Computed values

## GaRh8Nb8Ge7 (space group F-43m)
r²SCAN results
mean E_vac for a set of vacancies: 2.22 eV

## Bi2MgTe4 (space group C2/m)
r2SCAN+rVV10 results
ΔHf: -0.47 eV/atom